First-principles data

Ga2LiMgNi2 (P-3m1) by DFT (r2SCAN) -> formation enthalpy -0.3 eV/atom
As2TeY3 (C2/m) by DFT (r2SCAN) -> formation enthalpy -1.8 eV/atom
Al5CoMn (P4/mmm) by DFT (r2SCAN) -> formation enthalpy -0.3 eV/atom
AlCuHg2Te4 (I-4) by r2SCAN+rVV10 -> formation enthalpy -0.3 eV/atom